First-principles data

Compound  Symmetry  System  Functional  Remark  Result  measured
tetragonal strontium diazenide  I4/mmm, No. 139  -  r2SCAN  -  density of states within about 0.2 eV of the Fermi energy 0.502 states/eV per atom; mean carrier speed at the Fermi energy 5.217 10⁵ m/s; polycrystalline shear modulus in the Voigt-Reuss-Hill approximation 38.75 GPa; polycrystalline Young's modulus (Hill) 99.78 GPa; single-crystal elastic constant C11 109.0 GPa; single-crystal elastic constant C12 68.72 GPa  -
trigonal ZrCo₂P₂  P3̄m1, No. 164  -  WC  -  lowest zone-centre optic mode frequency (negative when imaginary) 174.9 cm^-1  -
Zr5Mo  Cmmm  -  PBEsol  -  atomic volume 20.9 Å³ per atom  -
rhombohedral FrKI₂  R3̄m, No. 166  -  BEEF-vdW  -  single-crystal elastic constant C13 7.50 GPa; single-crystal elastic constant C33 14.29 GPa; single-crystal elastic constant C44 7.55 GPa; VRH Poisson's ratio 0.281; vL (polycrystal) 2.033 km s⁻¹; aggregate shear-wave velocity VS 1.122 km s⁻¹  -
orthorhombic Hf₂ZrRh₆Ga₃  Immm, No. 71  -  PBEsol  -  bulk elastic modulus 207 GPa  -
hexagonal HfTiAsP  P6̄m2, No. 187  -  r2SCAN  -  formation energy from the elements -1.30 eV per atom  -
orthorhombic VW₂MoSi₈  Cmmm, No. 65  -  PET-OMat-S (machine-learned potential)  -  bulk elastic modulus 201 GPa  -
Sn2Si3Ge3  Pm  -  r2SCAN  -  average distance d_avg from Ge to the 4 nearest atoms 2.495 Å; average distance d_avg from Si to the 4 nearest atoms 2.514 Å  -
CsNaMoCl6  P312  +1.2% biaxial strain in the (0001) plane  r2SCAN  -  strain component in the direction normal to (0001) -1.325 %  -
cubic triiron aluminide  Fm3̄m, No. 225  +2% biaxial strain parallel to (001), zero out-of-plane strain  HSE06  -  computed band gap 0.00 eV  unstrained Fe3Al (Fm-3m): band gap 0 eV (metallic, no gap)
orthorhombic Ti₃InB₄  Pmmm, No. 47  -  HSE06  -  bulk elastic modulus 184 GPa  -
monoclinic Nb₂W₂CN₃  Pm, No. 6  -  r2SCAN+D3(BJ)-ATM  -  atomic volume 10.5 Å³ per atom  -
tetragonal Cu₂ZnPbSe₄  I4̄, No. 82  -  HISS  -  atomic volume 23.7 Å³ per atom  -
rhombohedral Zn₂SnSiO₆  R3, No. 146  (112̄0) biaxial strain, ε = +2.4%  r2SCAN  -  static εr 19.3  -
chalcopyrite AgGaSe2  I-42d  +2.4% uniaxial strain along [110]  PBEsol  -  computed band gap 0.24 eV  unstrained AgGaSe2 (chalcopyrite, I-42d): band gap 1.83 eV (300 K)
InGa5AlAs7  R3m  -  rev-vdW-DF2  doubtful: the gap is so narrow that the bands may be crossed or inverted  computed min. direct gap 0.057 eV  -
trigonal Al₄P₂AsSb  P3m1, No. 156  -  r2SCAN  -  me* 0.38 m_0  -
rhombohedral Sr₂PdCu  R3m, No. 160  (112̄0) biaxial strain, ε = -2%  r2SCAN+SOC  -  atomic volume 31.4 Å³ per atom  -
orthorhombic GaAl₃N₄  Amm2, No. 38  [100] axis strained uniaxially by +1%  PET-MAD-S 1.6+D3(BJ) (machine-learned potential)  -  strain-induced change in total energy 1.064 meV per atom; uniaxial normal stress (compression negative) 3.200 GPa  -
monoclinic Cs₂Li₃At₅  C2/m, No. 12  -  r2SCAN  -  me* 0.26 m_0  -
CsRb2Ir3O6  Cm  -  PBEsol  without LO-TO splitting  highest phonon wavenumber at q = 0 (without LO–TO splitting) 578 cm^-1  -
orthorhombic Ga₃Al₂AsSb₄  Imm2, No. 44  -  evGW0@r2SCAN  -  computed min. direct gap 1.133 eV  -
tetragonal Cu₂InGaS₄  I4̄, No. 82  -  DD-RSH-CAM  -  computed min. direct gap 2.248 eV  -
tetragonal TaZn  P4/mmm, No. 123  -  r2SCAN+SOC  -  computed band gap 0.00 eV  -